{"formula": "NiSi", "sg": "Pnma, no. 62", "case": "MnP-type structure, axes b < a < c, in uniaxial strain normal to (010), lateral lattice held", "xc": "RPBE", "remark": "not well converged with the k-mesh, so an early peak may not be real; past the first instability in r2SCAN", "true tensile stress (at 15% tensile strain) [GPa]": 22.8, "true tensile stress (at 18% tensile strain) [GPa]": 25.2, "true tensile stress (at 21% tensile strain) [GPa]": 26.9, "true tensile stress (at 24% tensile strain) [GPa]": 28.3, "true tensile stress (at 27% tensile strain) [GPa]": 29.4, "true tensile stress (at 30% tensile strain) [GPa]": 30.2}